Computed values

According to HSE06, PbAg2GeS3Se (space group P21) has an E_form of -0.36 eV per atom.
At the LDA level, orthorhombic CdSnSeTe (space group Amm2, orthorhombic) (remark: doubtful: it includes the strain energy of another functional's geometry) shows an E_form of -0.18 eV per atom.
According to PBEsol, tetragonal ordered Mg0.25Cd0.25Hg0.5Te (space group P4mm, tetragonal) has an E_form of -0.29 eV per atom.
At the HSE06 level, KInAs (space group C2/m) (remark: doubtful: it includes the strain energy of another functional's geometry) shows an E_form of -0.51 eV per atom.
At the rev-vdW-DF2 level, hexagonal ZrCrN2 (space group P-6, hexagonal) shows an E_form of -1.03 eV per atom.
At the rMS-RPBEl level, tetragonal NdCuSn3 (space group I4mm, tetragonal) (remark: not the ground state) shows an E_form of -0.32 eV per atom.
At the vdW-DF-cx level, triclinic Au2CdSiSeTe3 (space group P1, triclinic) (remark: doubtful: it includes the strain energy of another functional's geometry) shows an E_form of 0.09 eV per atom.
At the MACE-MPA-0 (machine-learned potential) level, rhombohedral RbPbBr3 (rubidium tribromoplumbate) (space group R-3c, rhombohedral) shows an E_form of -1.43 eV per atom.